When Sn2Zn2PAs3 [P1] is calculated with PBEsol+D3(BJ), the calculated energy gap is 0.2 eV.
We ran HSE06+D3(BJ) on U2S3OCl4 [R3m] and found that its bulk modulus B0 is 24 GPa.
When CsCl-type AgSc is calculated with GGA-PBEsol, the N(E) within ~0.2 eV of EF is 0.859 states/eV per atom and the average vF is 4.347 10⁵ m/s.
We ran GGA-PBEsol on Mo_{W} in intermetallic Ta2W [C2/m] (1 out of 12) and found that its N(E) within ~0.4 eV of EF is 0.912 states/eV per atom.
When a 2D sheet of hafnium titanium tin sulfide (HfTiSnS6) [Cm] (1 monolayer) is calculated with HSE06+D3(BJ), the calculated smallest direct gap is 1.819 eV.
When Sr5Ba10O13Br2 [P1] (distant pair) is calculated with MS0 (remark: doubtful: it includes the strain energy of another functional's geometry), the pairwise interaction energy ΔE_int (positive = repulsive) is 0.156 eV.
We ran r²SCAN on a (100)-oriented surface of intermetallic MgY2Cu2 [P4/mbm] (11.4-Å-thick slab) and found that its surface energy per unit area is 1.3 J m-2.
When Rh_{Ir} in A15 IrMo3 (1 out of 8) is calculated with r²SCAN, the ΔE_sub is 0.4 eV.
When Sc_{Nb} in CuAu-type IrNb (1 out of 16) is calculated with HSE, the N(E) within ~0.4 eV of EF is 0.663 states/eV per atom.
We ran r²SCAN+D3(BJ) on Au_{Ni} in CdI2-type NiO2 (1 out of 9) (remark: doubtful) and found that its ΔE_sub is 4.2 eV.
When Mg_{Sc} in scandium rhodium carbide (ScRh3C) [Pm-3m] (1 out of 8) is calculated with r²SCAN (remark: doubtful: the moment doesn't fit the electron count, so bands are partly filled on this k-mesh), the M_tot per cell is 0.850 μB and the largest atomic spin magnetic moment is 0.042 μB.
When a (10-10)-oriented surface of platinum palladium telluride (PtPd3Te8) [P-3m1] (10.5-Å-thick slab) is calculated with PET-OMat-S (machine-learned potential), the surface energy per unit area is 0.4 J m-2.
When intermetallic RhPt2Zn4 [I4/mmm] is calculated with PET-OMAD-S (machine-learned potential) (remark: doubtful: it relaxed to a cell whose proportions differ from the given one's by over 8%), the elastic stiffness c44 is 95.23 GPa and the Poisson's ratio from the Hill-averaged bulk and shear moduli is 0.322.
When neutral V_{O} (3-fold site) in AgNaN2O4 [Fdd2] (supercell size: 32 atoms) is calculated with WC, the M_tot per cell is 2 μB and the largest atomic spin magnetic moment is 0.997 μB.
When Co2NiCu [R3m] is calculated with HSE, the N(E) within ~0.2 eV of EF is 0.388 states/eV per atom, the spin polarization around the Fermi energy is -46.57 % and the largest atomic spin magnetic moment is 2.089 μB.
When intermetallic CoPt2Ni4 [R3m] is calculated with r²SCAN, the atomic volume is 12 Å³/atom.